First-principles data

AlInN2 (Pna21), zirconium incorporated on the aluminum sublattice (Zr(Al)) by a hydrogen-like model (on r²SCAN+rVV10's band mass) (remark: a hydrogen-like estimate) -> Zr's donor level below the conduction-band bottom 0.03 eV, defect's deepest level, from the nearer band edge 0.03 eV